Simulation summary

Cs$_{3}$CoBr$_{5}$ (I4/mcm), +1% biaxial strain in the (001) plane
functional: rSCAN
magnetic moment: 0.33 μ_B/atom

NaCeO$_{2}$ (I4$_{1}$/amd)
functional: WC
magnetic moment: 0.25 μ_B/atom

ordered Ba$_{0.5}$Sr$_{0.5}$RuO$_{3}$ (Imm2)
functional: GGA-PBE
magnetic moment: 0.34 μ_B/atom

Mn$_{2}$Co$_{2}$N (Cmmm), +1% uniaxial strain along [100]
functional: GGA-PBE
magnetic moment: 1.40 μ_B/atom

NaEuSn (P6$_{3}$mc)
functional: PBE+U
magnetic moment: 2.47 μ_B/atom

defect chalcopyrite MnGa$_{2}$S$_{4}$, spins alternating (110) planes
functional: GGA-PBEsol
magnetic moment: 0.00 μ_B/atom

Sr$_{2}$Co$_{2}$O$_{5}$ (P4/mmm), spins ferromagnetic
functional: r²SCAN
magnetic moment: 0.60 μ_B/atom

Li3Mn3O4F4 (C2/m)
functional: PBE+U
magnetic moment: 0.86 μ_B/atom

Mn$_{2}$PdZn (P4/mmm)
functional: revTPSS
remark: not the ground state
magnetic moment: 2.01 μ_B/atom

Eu$_{3}$Sb$_{5}$O$_{12}$ (I$\bar{4}$3m)
functional: GGA-PBEsol
magnetic moment: 0.90 μ_B/atom

Na3Li2FeO4 (Pmn21)
functional: PBE+U
magnetic moment: 0.50 μ_B/atom

Co$_{3}$Ru (P$\bar{6}$m2)
functional: GGA-PBEsol
magnetic moment: 1.00 μ_B/atom

InNdBa2 (Fm-3m, No. 225), keeping the Sr2NdIn lattice
functional: GGA-PBE
magnetic moment: 1.06 μ_B/atom

La2AuCoSb4 (P-4m2), +1.5% biaxial strain in the (001) plane
functional: WC
magnetic moment: 0.21 μ_B/atom

TiVO$_{4}$ (I$\bar{4}$m2), started as Imm2
functional: GGA-PBEsol
magnetic moment: 0.15 μ_B/atom

ReTi2WS8 (P-6m2, No. 187), +1.6% isotropic strain within the (0001) plane
functional: PBE+D3(BJ)
remark: doubtful: the cells may be in different spin or electronic states, so their differences needn't come from the stated change
magnetic moment: 0.02 μ_B/atom